Computed values

LiTlCaF6 in P4_2nm; DFT (r2SCAN); Vzz(Li): -0.033 ×10²¹ V/m²; quadrupole asymmetry parameter for lithium: 0.81; Li quadrupolar coupling constant CQ (absolute value): 0.032 MHz; highest zero-field quadrupole resonance frequency of the Li nuclei: 0.017 MHz; Vzz(Tl): 10.8 ×10²¹ V/m²; quadrupole asymmetry parameter for thallium: 0.65
LaPd2GeP in I4mm; DFT (r2SCAN); mean La Bader volume: 20.9 Å3; mean Pd Bader volume: 18.1 Å3; mean Ge Bader volume: 17.0 Å3; mean P Bader volume: 18.5 Å3
RbNdP4O12 in C2/c; DFT (r2SCAN); modulus of rigidity (G): 28.0 GPa; Young's modulus E: 65.2 GPa; Poisson's coefficient ν: 0.16; mass density: 3.59 g/cm^3; B: 31.2 GPa; universal anisotropic index: 0.58
Tl2MgCl3F in Immm; r2SCAN+rVV10; E_hull: 43 meV per atom; E_coh: 3.59 eV per atom; mass density: 5.63 g/cm^3; SOC-corrected formation energy: -1.916 eV per atom
PuH2Cl6 in C2/c; r2SCAN+rVV10; Nv at 300 K: 5.7e+20 cm^-3; E(VB) − E(VB−1) in the spin channel of the valence-band maximum: 0.00 eV; energy offset to the valence-band maximum of the other spin channel: 0.34 eV
CuPuSnS3 in P2_1/m; DFT (r2SCAN); Cu 3d orbital occupancy per atom: 9.7; centre of gravity of the occupied Cu 3d states with respect to the top of the valence band: -2.45 eV; Pu 6d orbital occupancy per atom: 2.1; Pu 5f orbital occupancy per atom: 5.4; centre of gravity of the occupied Pu 5f states with respect to the top of the valence band: -0.76 eV; Sn 5s orbital occupancy per atom: 1.8
K2CoI4 in P2_1/m; r2SCAN+U+rVV10 shifted to the HSE06 gap; direct absorption onset at α = 1 μm⁻¹: 3.50 eV; theoretical absorption onset relative to the band gap: 0.13 eV; direct absorption onset at α = 10 μm⁻¹: 3.76 eV; α_dir(589 nm): 0.00 per μm; maximum theoretical PV efficiency for a 0.5-micrometer-thick absorber (direct absorption only): 1.3 %
ZrRhPtIn in I-4m2; DFT (r2SCAN); imaginary part of the dielectric constant due to interband transitions at 0.5 eV: 47; imaginary part of the dielectric constant due to interband transitions at 0.75 eV: 33; imaginary part of the dielectric constant due to interband transitions at 1 eV: 27; imaginary part of the dielectric constant due to interband transitions at 1.25 eV: 23; imaginary part of the dielectric constant due to interband transitions at 1.5 eV: 22; imaginary part of the dielectric constant due to interband transitions at 2 eV: 26